First-principles data

Formula  Symmetry  Case  Theory  Remark  Result
Si2GeO6  C2  [010] axis strained uniaxially by -1%  GGA-PBE  -  longest Ge–X distance (X = first-shell neighbor) 1.747 Å
ordered Ge0.25Si0.75O2  C2  (001) biaxial strain, ε = +1.6%  GGA-PBEsol  -  longest Ge–X distance (X = first-shell neighbor) 1.744 Å; strain component in the direction normal to (001) 0.239 %
PdNiGe2  Pmn21  [100] axis strained uniaxially by -0.5%  GGA-PBEsol  -  longest Ge–X distance (X = first-shell neighbor) 2.877 Å; average transverse strain 0.224 %
MnMoGe2  P21  (001) biaxial strain, ε = -2%  GGA-PBE  -  longest Ge–X distance (X = first-shell neighbor) 3.122 Å; strain component in the direction normal to (001) 1.438 %
orthorhombic Cu2GeSe3  Imm2  -  r²SCAN  -  longest Ge–X distance (X = first-shell neighbor) 2.505 Å
Ge2SSe  -  sheet, -2% biaxial strain in its plane  GGA-PBEsol  doubtful  longest Ge–X distance (X = first-shell neighbor) 2.874 Å
ordered NiGe0.5Si0.5  Pmn21  (010) biaxial strain, ε = -1%  GGA-PBE  -  longest Ge–X distance (X = first-shell neighbor) 2.777 Å; strain component in the direction normal to (010) 1.020 %
SnGeN2  Ima2  -1% biaxial strain in the (001) plane  GGA-PBE  -  longest Ge–X distance (X = first-shell neighbor) 1.913 Å; strain component in the direction normal to (001) 0.407 %
TiVSiGe  Pm  (010) biaxial strain, ε = -1.6%  GGA-PBEsol  -  longest Ge–X distance (X = first-shell neighbor) 2.881 Å; strain component in the direction normal to (010) 1.968 %
Li4MgZnSiGeO8  Pm  under 1.5 GPa pressure  GGA-PBEsol  -  longest Ge–X distance (X = first-shell neighbor) 1.772 Å; relative volume variation -1.596 %
ordered PdGe0.5Si0.5  P21  (001) biaxial strain, ε = +0.8%  GGA-PBEsol  -  longest Ge–X distance (X = first-shell neighbor) 3.345 Å; strain component in the direction normal to (001) -1.737 %
ordered PdGe0.25Si0.75  Pm  (001) biaxial strain, ε = +1.2%  GGA-PBEsol  -  longest Ge–X distance (X = first-shell neighbor) 2.860 Å; strain component in the direction normal to (001) -1.190 %
SnSi3Ge4  Cm  +0.75% biaxial strain in the (100) plane  r²SCAN  -  longest Ge–X distance (X = first-shell neighbor) 2.600 Å; strain component in the direction normal to (100) -0.207 %
Ge3SiO8  P2/m  -1.6% uniaxial strain along [001]  GGA-PBE  -  longest Ge–X distance (X = first-shell neighbor) 1.946 Å; average transverse strain 0.478 %
ordered Ge1.5Si1.5N4  P-6  (0001) biaxial strain, ε = -2%  GGA-PBEsol  doubtful  longest Ge–X distance (X = first-shell neighbor) 1.835 Å
Y2GeSiO7  Cm  (010) biaxial strain, ε = -1%  GGA-PBE  -  longest Ge–X distance (X = first-shell neighbor) 1.762 Å; strain component in the direction normal to (010) 1.104 %
ordered Sn0.5Ge0.5Se2  P21/c  [010] axis strained uniaxially by +0.8%  GGA-PBEsol  -  longest Ge–X distance (X = first-shell neighbor) 2.797 Å; average transverse strain -0.221 %
PtNiGe2  Pmc21  -  GGA-PBE  -  longest Ge–X distance (X = first-shell neighbor) 2.964 Å
LaPt2GeSn  Pmm2  -  GGA-PBEsol  -  longest Ge–X distance (X = first-shell neighbor) 2.609 Å
CaLaPd4Ge4  C2/m  [010] axis strained uniaxially by -1.5%  GGA-PBEsol  -  longest Ge–X distance (X = first-shell neighbor) 2.544 Å; average transverse strain 0.475 %
WGeSi  C2/m  (010) biaxial strain, ε = -2.4%  r²SCAN  -  longest Ge–X distance (X = first-shell neighbor) 2.699 Å; strain component in the direction normal to (010) 1.341 %
Co2Ni2GeSi3  Pm  (001) biaxial strain, ε = -1.5%  GGA-PBE  -  longest Ge–X distance (X = first-shell neighbor) 2.610 Å; strain component in the direction normal to (001) 1.410 %
ordered Si2.5Ge0.5C2  Imm2  (001) biaxial strain, ε = -2.25%  r²SCAN  -  longest Ge–X distance (X = first-shell neighbor) 2.269 Å; strain component in the direction normal to (001) 1.573 %
ordered Si0.5Ge0.5  Pmm2  (001) biaxial strain, ε = +3%  LDA  -  longest Ge–X distance (X = first-shell neighbor) 2.458 Å; strain component in the direction normal to (001) -2.557 %
ordered PtGe0.5Si0.5  Pmc21  [010] axis strained uniaxially by -4.5%  GGA-PBE  -  longest Ge–X distance (X = first-shell neighbor) 3.022 Å; average transverse strain 1.695 %
WMoGeSi3  Cm  [100] axis strained uniaxially by +4.5%  GGA-PBEsol  -  longest Ge–X distance (X = first-shell neighbor) 2.732 Å; average transverse strain -0.726 %
GeSi3  P2/m  +0.8% biaxial strain in the (001) plane  GGA-PBEsol  -  longest Ge–X distance (X = first-shell neighbor) 2.445 Å; strain component in the direction normal to (001) -0.386 %
GeSiO4  Cmmm  -3% biaxial strain in the (001) plane  GGA-PBEsol  -  longest Ge–X distance (X = first-shell neighbor) 1.860 Å; strain component in the direction normal to (001) 1.936 %
Ni3GeSi2  P21/m  (001) biaxial strain, ε = +1%  GGA-PBEsol  -  longest Ge–X distance (X = first-shell neighbor) 2.734 Å; strain component in the direction normal to (001) -1.088 %
α-germanium selenide  Pnma  -  rVV10  -  longest Ge–X distance (X = first-shell neighbor) 2.640 Å
ordered Ge2.5Si0.5N4  Pm  under 20 GPa pressure  GGA-PBE  -  longest Ge–X distance (X = first-shell neighbor) 1.854 Å; relative volume variation -9.927 %
Ti5Nb5Ge6  Amm2  [100] axis strained uniaxially by +1.2%  GGA-PBEsol  -  longest Ge–X distance (X = first-shell neighbor) 3.184 Å; average transverse strain -0.200 %